Simulation summary

SCAN+rVV10 gives BeNaAgSiSe<sub>4</sub> (space group I-4, #82) a mean electron effective mass of 0.19 electron masses.

HSEsol predicts that MgHfPd<sub>2</sub> (space group P4/mmm, #123) has a density of states within about 0.2 eV of the Fermi level of 0.408 states/eV per atom and a mean Fermi velocity of 7.878 10⁵ m/s.